Computed values

- EuY3 intermetallic in Imm2: r2SCAN meta-GGA formation energy 0.03 eV atom⁻¹
- La3ScTe4 in Cmmm: HSE06 hybrid DFT calculated VBM–CBM gap 0.00 eV
- MgPd8Ga2 intermetallic in C2/m: r2SCAN meta-GGA mean atomic volume 14.9 Å^3/atom
- vanadium silver antimonide V2Ag3Sb4 in P6_3/mmc: r2SCAN meta-GGA average net Bader charge per V atom 0.92 e, average net Bader charge per Ag atom -0.13 e, average net Bader charge per Sb atom -0.36 e
- NaAm3I8 in R-3m: r2SCAN+rVV10 μ0M 0.47 T, electron spin polarisation at εF 100 %
- La3Cu2Si4 in C2/m: r2SCAN meta-GGA Drude plasma energy ħΩ_p 3.03 eV, root-mean-square Fermi velocity 4.14 ×10⁵ m/s, ρ0λ product 23.8 ×10⁻¹⁶ Ω m², lowest free-carrier plasma energy 2.13 eV, largest principal plasma frequency 3.75 eV, best-axis ρλ 16.5 ×10⁻¹⁶ Ω m²
- GaSO4F in P-1: r2SCAN meta-GGA mean atomic volume 11.4 Å^3/atom
- La4PtAg3 intermetallic in Pmm2: r2SCAN meta-GGA n(La 5d) per atom summed over filled states 2.2, occupied La 5d band center relative to the Fermi level -1.83 eV, n(La 4f) per atom summed over filled states 0.1, occupied La 4f band center relative to the Fermi level -1.92 eV, n(Pt 5d) per atom summed over filled states 8.9, occupied Pt 5d band center relative to the Fermi level -3.35 eV
- Y3Pd2CuAl3 intermetallic in P-62m: r2SCAN meta-GGA Drude plasma energy ħΩ_p 3.94 eV, root-mean-square Fermi velocity 4.92 ×10⁵ m/s, ρ0λ product 16.7 ×10⁻¹⁶ Ω m², lowest free-carrier plasma energy 3.51 eV, largest principal plasma frequency 4.70 eV, best-axis ρλ 11.4 ×10⁻¹⁶ Ω m²
- fluorite-type Ga2Pt: r2SCAN meta-GGA interband imaginary permittivity ε″ at 3 eV 6.3, interband imaginary permittivity ε″ at 5 eV 3.7
- V3Mo3Ru intermetallic in P2_1/m: r2SCAN meta-GGA average net Bader charge per V atom 0.70 e, average net Bader charge per Mo atom -0.23 e, average net Bader charge per Ru atom -1.42 e
- strontium platinum silicide Sr2PtSi3 in Fmmm: r2SCAN meta-GGA Sr 4d PDOS at EF (states/eV/Sr atom) 0.32, Pt 5d PDOS at EF (states/eV/Pt atom) 0.24, Si 3p PDOS at EF (states/eV/Si atom) 0.35